First-principles data

A Si atom (bonded to 4 F, and to O of the surface) of intact adsorbed SiF4 on hydroxylated monoclinic HfO2(001), with 7.6 bridging OH per nm² (coverage 0.95 per nm²) was studied in r2SCAN ΔSCF on r2SCAN+rVV10 geometries (remark: not checked against measurements), where its Si 2p3/2 XPS peak shift in binding energy, referenced to Si with 4 bonded F neighbours in SiF$_{4}$ vapour equals -3.13 eV, its initial-state contribution to the Si 2p3/2 core-level shift relative to Si bonded to 4 F in gas-phase SiF$_{4}$ equals -1.17 eV and its final-state relaxation contribution to the Si 2p3/2 chemical shift from silicon bonded to 4 fluorine atoms in the free SiF$_{4}$ molecule equals -1.96 eV.

Within r2SCAN ΔSCF on r2SCAN+rVV10 geometries, a Si atom (in SiH2; bonded to 2 H, and to O and Ge of the surface) of reacted Si2H6 (split into H3OSi (with OH from the slab, on Ge) and H4Si (with no bond to the surface)) on Ge(100)-(2×1), with one OH and one H on each dimer, and every OH on the same side of the row (coverage 0.78 per nm²) (remark: not checked against measurements; other products may be lower) is found to have a Si 2p3/2 binding energy shift relative to Si bonded to 3 H and Si in gas-phase Si$_{2}$H$_{6}$ of -0.96 eV, an initial-state contribution to the Si 2p3/2 core-level shift relative to Si bonded to 3 H and Si in gas-phase Si$_{2}$H$_{6}$ of 1.04 eV and a ΔBE_final-state(Si 2p3/2) vs. Si bonded to 3 H and Si in Si$_{2}$H$_{6}$(g) of -2.00 eV.

Within HSE06 ΔSCF on r2SCAN+rVV10 geometries, a Si atom (in C3H9Si; bonded to 3 C, and to O of the surface) of reacted SiMe3Cl (split into C3H9Si (on O) and Cl (on Al)) on (0001) face of alpha-phase Al$_{2}$O$_{3}$, hydroxylated to 5.1 terminally bound and 5.1 bridge-bonded OH per nm² (adsorbed at an areal density of 0.73/nm²) (remark: not checked against measurements; other products may be lower) is found to have a Si 2p3/2 binding energy shift relative to Si bonded to 3 C and one Cl in gas-phase SiMe3Cl of 0.54 eV.

A Si atom (bonded to 3 C and N) of intact adsorbed SiMe3(NMe2) on bare Si(111), with adatoms and rest atoms (2×2) (coverage 0.65 per nm²) was studied in r2SCAN ΔSCF on r2SCAN+rVV10 geometries (remark: not checked against measurements; the real surface's full reconstruction is left out), where its Si 2p3/2 CLS (reference: Si bonded to N and 3 C in SiMe3(NMe2) vapor) equals 0.99 eV, its initial-state Si 2p3/2 binding-energy shift referenced to Si with one N and 3 C neighbors in gas-phase (CH3)3SiN(CH3)2 equals 2.36 eV and its silicon 2p3/2 shift, final-state (screening) part, relative to Si bonded to N and 3 C in gaseous dimethylaminotrimethylsilane equals -1.37 eV.

A Si atom (in H7NSi3; bonded to 2 H and N, and to N of the surface; one of 2 alike) of reacted trisilylamine (split into H7NSi3 (on N) and 2 × H (on Al)) on clean AlN(10-10) (adsorbed at an areal density of 1.08/nm²) was studied in r2SCAN ΔSCF on r2SCAN+rVV10 geometries (remark: not checked against measurements; other products may be lower), where its Si 2p3/2 core-level shift with respect to gaseous SiH$_{3}$(NSi$_{2}$H$_{6}$) (its Si bound to 3 H and N) equals -0.58 eV, its initial-state contribution to the Si 2p3/2 core-level shift relative to Si bonded to 3 H and N in gaseous SiH$_{3}$(NSi$_{2}$H$_{6}$) equals 1.02 eV and its final-state (screening) contribution to the Si 2p3/2 core-level shift relative to Si bonded to 3 H and N in gaseous SiH$_{3}$(NSi$_{2}$H$_{6}$) equals -1.60 eV.

A Si atom (in H8NSi3; bonded to 2 H and N, and to 4 Cu of the surface) of reacted trisilylamine (split into H8NSi3 (on Cu) and H (on Cu)) on adsorbate-free Cu(100) (adsorbed at an areal density of 0.99/nm²) was studied in PBEsol ΔSCF on r2SCAN+rVV10 geometries (remark: not checked against measurements; other products may be lower), where its Si 2p3/2 CLS (reference: Si bonded to 3 H and N in SiH$_{3}$(NSi$_{2}$H$_{6}$) gas, WF of the adsorbate-free surface added) equals -2.01 eV.

A Si atom (in Cl4Si2; bonded to 3 Cl and Si) of the adsorbed product of the step N-Si(SiCl3)Cl2* + H → N-Si(SiCl3)Cl* + HCl (earlier: Si2Cl6 binds at N-H and loses Cl as HCl; SiCl3 = trichlorosilyl) on β-Si$_{3}$N$_{4}$(0001) (6.0 NH$_{2}$/nm², 6.0 NH/nm²) (adsorbed at an areal density of 0.67/nm²) was studied in PBEsol ΔSCF on r2SCAN+rVV10 geometries (remark: not checked against measurements; the product may have lower forms), where its Si 2p3/2 binding energy shift relative to Si bonded to 3 Cl and Si in gas-phase Si$_{2}$Cl$_{6}$ equals -2.24 eV.